First-principles data

When Ir on Si's site in 3C-SiC in F-43m (3C polytype, charge 0, spin 1/2, about Cs symmetry, nucleus: Ir with 4 C at 1.99 to 2.00 Å, part of the defect and with the most spin) is calculated with hybrid DFT (HSE06) (remark: transition-metal guests' couplings missed their lab check; probably depends on the cell's size; the orbital term is left out, and may be large; the isotropic part lacks core polarization; in a test radical the isotropic part was over 25% off the all-electron value), the anisotropic ¹⁹³Ir hyperfine constant b (A∥ = a + 2b) is 13.3 MHz.